Computed values

At the GW (G₀W₀@HSE06) level, AgCdInSe3 (space group No. 8) shows a calculated band gap of 1.17 eV.